DFT results

Crystal  System  Theory  Remark  Result
reaction Cu(cyclo[CH2CH2CHCHCH2CHCHCH])(hfac)* → Cu(hfac)* + cyclo[CH2CH2CHCHCH2CHCHCH]* on Al-terminated θ-CuAl2(001)  hfac: hexafluoroacetylacetonate  harmonic transition-state theory on optB88-vdW//rev-vdW-DF2  the same calculation in rev-vdW-DF2 missed its lab check on barriers; the saddle has no imaginary mode on a rigid slab; further bonds break past the saddle  log₁₀(k_−1/s⁻¹), reverse step, per site with θ = 1 for each reacting adsorbate, T = 300 °C -2.8
amorphous In-Ga-Zn-O (In:Ga:Zn = 10:1:1)  O atom (bonded to 4 In; 3.52 Å from the defect) at interstitial H (charge +1; as a hydroxyl; nearest metals In at 2.5 Å, In at 2.6 Å, In at 2.8 Å, In at 2.9 Å and In at 2.9 Å)  HSE06 on r2SCAN geometries  such values missed their lab check; a learned potential made the glass; the structure isn't a minimum in HSE06; includes a lasting rearrangement of the glass  ¹⁷O QCC (C_Q) 3.18 MHz
Σ5 (430)/(100)[001] asymmetric tilt grain boundary in diamond-cubic Si  -  PBEsol  not checked against measurements  GB energy 0.352 J/m^2
4H-silicon carbide  Mg_Si center, 4H polytype, charge 0, spin 1, on the quasi-cubic site of Si, about Cs symmetry, nucleus: Si with 4 C at 1.86 to 1.90 Å, 1.86 Å from the atom with the most spin  DD-PBE0 on HSE06 geometries  -  local spin population from Voronoi analysis 0.004 electrons
single Cu atom on freestanding 1T-TiS2 monolayer with two S vacancies at nearest sites on opposite faces  -  RPBE on r2SCAN+rVV10 geometries  not checked against measurements; the empty opening is metastable; assumes that the spin changes freely  through-sheet diffusion barrier from the deepest site 1.03 eV
pristine RuAl(110)  C atom (in C12H13Ru; bonded to H and 2 C, and to Ru of the surface; one of 2 alike) of reacted (benzene)(1,3-cyclohexadiene)ruthenium (split into C12H13Ru (on Al and Ru) and H (on Ru)), 1.00 nm⁻² coverage  r2SCAN ΔSCF on r2SCAN+rVV10 geometries  not checked against measurements; other products may be lower  core-level C 1s binding-energy shift (relative to C bonded to H, 2 C and Ru in gaseous Ru(C6H6)(chd), 1.42, 1.42 and 2.21 Å from its heavy neighbours, after adding the adsorbate-free surface's work function) -1.41 eV; initial-state part of the C 1s shift (relative to C bonded to H, 2 C and Ru in gaseous Ru(C6H6)(chd), 1.42, 1.42 and 2.21 Å from its heavy neighbours, after adding the adsorbate-free surface's work function) 0.97 eV; final-state (screening) part of the C 1s shift (relative to C bonded to H, 2 C and Ru in gaseous Ru(C6H6)(chd), 1.42, 1.42 and 2.21 Å from its heavy neighbours, after adding the adsorbate-free surface's work function) -2.38 eV
wurtzite-type ZnO with magnesium substituted on 50% of the cation sites  (0001) film, biaxial strain ε = +1%, one Zn24Mg24O48 quasirandom cell, no domain walls  r2SCAN+rVV10  this method missed its lab check  effective d33 of a film clamped by its substrate, along the film normal 11.39 pm/V
OH/β-Mo2N(001) (mixed Mo/N termination)  -  r2SCAN+rVV10//rev-vdW-DF2  the same calculation in rev-vdW-DF2 missed its lab check  formation energy relative to H2O(g) and H2(g) -1.10 eV